Simulation summary

ordered In0.5Al1.5O3 [R3, no. 146], Zn replacing Al (site 1 of 3), 1 out of 12; DFT-PBE; net spin moment of the cell 0.999 μB; largest spin moment on one atom 0.089 μB
Ni6GaSi [P4/mmm], Pt substituting for Ni (next to 8 Ni and 4 Si), 16.7% Pt; RPBE; net spin moment of the cell 0.992 μB; largest spin moment on one atom 0.203 μB
SiC [P3m1, no. 156], N replacing C (site 4 of 5), doped with 5% nitrogen; DFT-HSE06 (remark: doubtful); net spin moment of the cell 0.500 μB; largest spin moment on one atom 0.008 μB
NaH2N [Fddd, no. 70], C replacing N, 1 out of 8; PBE+D3(BJ); net spin moment of the cell 1 μB; largest spin moment on one atom 0.902 μB